Within r²SCAN, AuPt4Fe [P4/mmm, tetragonal] is found to have an ε′(633 nm) of -14 and an imaginary part of the relative permittivity at 633 nm of 24.

Within r²SCAN, ZnNi2W [P4/mmm, tetragonal] is found to have an ε′(633 nm) of -5.6 and an imaginary part of the relative permittivity at 633 nm of 23.

Zn4Ag5 [I4/mmm, tetragonal] was studied in r²SCAN, where its ε′(633 nm) equals -16 and its imaginary part of the relative permittivity at 633 nm equals 7.5.

Hf5TaSi4 [P4/m] was studied in r²SCAN, where its ε′(633 nm) equals 3.6 and its imaginary part of the relative permittivity at 633 nm equals 19.

Ruddlesden-Popper FeSr2O4 was studied in r2SCAN+U, where its ε′(633 nm) equals 5.1 and its imaginary part of the relative permittivity at 633 nm equals 1.3.

In2Au3Pd2 [C2/m, monoclinic] was studied in r²SCAN, where its ε′(633 nm) equals -10 and its imaginary part of the relative permittivity at 633 nm equals 11.

Ru2BaB2 [I4/mmm, tetragonal] was studied in r²SCAN, where its ε′(633 nm) equals 9.5 and its imaginary part of the relative permittivity at 633 nm equals 11.

Within r²SCAN, SnSc2As [Cmcm, orthorhombic] is found to have an ε′(633 nm) of 9.4 and an imaginary part of the relative permittivity at 633 nm of 16.